DFT results

At the HSE12 level, the (100) surface of LaSnSe (P4/nmm) (4.2 Å film) (remark: doubtful: it includes the strain energy of another functional's geometry) shows a surface energy of 0.5 J/m^2.
According to DFT (r2SCAN), the La1 Ni2 P1 Sn1(100) surface (No. 129) (10.6 Å slab) has a surface energy of 1.1 J/m^2.